Simulation summary

When lanthanum yttriate (space group Cm, #8) is calculated with r²SCAN, the shortest interatomic distance involving Y is 2.228 Å.
We ran GGA-PBEsol on B-type yttrium sesquioxide and found that its shortest interatomic distance involving Y is 2.173 Å.